DFT results

PET-OMAD-S (machine-learned potential) predicts that NbSiAs in P4/nmm (remark: without LO-TO splitting) has an ω_max(Γ) of 409 cm^-1.

EAM (force field) predicts that Co3 Fe3 Ni5 Pt1 in Pm (remark: without LO-TO splitting) has an ω_max(Γ) of 305 cm^-1.

PBE gives In1 O3 Sc1 in P63/mmc (fixed InAlO3 cell) (remark: without LO-TO splitting) an ω_max(Γ) of 775 cm^-1.

PET-OMat-S (machine-learned potential) predicts that Mn1 O6 Sn1 Sr2 in P4/mmm (remark: not the ground state; without LO-TO splitting) has an ω_max(Γ) of 742 cm^-1.

PET-OMat-S (machine-learned potential) gives t-HfO2 ((001) biaxial strain, ε = +2%) (remark: without LO-TO splitting) an ω_max(Γ) of 623 cm^-1. Experimentally, unstrained HfO2 (monoclinic, P21/c) has a highest zone-centre phonon of 774 cm⁻¹ (highest Raman-active mode, Raman spectroscopy).

PBEsol predicts that K1 Nb1 O3 in Pm-3m (fixed AgNbO3 cell) (remark: without LO-TO splitting) has an ω_max(Γ) of 519 cm^-1. As measured, unstrained K1 Nb1 O3 (cubic, Pm-3m) has a highest zone-centre phonon of 826 cm⁻¹ (710 K, LO3 mode, IR reflectance).

AM05 gives I1 Mg1 P1 Zn1 in P3m1 ((0001) biaxial strain, ε_∥ = +1.6%, ε_⊥ = 0) (remark: without LO-TO splitting) an ω_max(Γ) of 377 cm^-1.

LDA gives Bi1 O2 Y2 in I4/mmm (remark: without LO-TO splitting) an ω_max(Γ) of 559 cm^-1.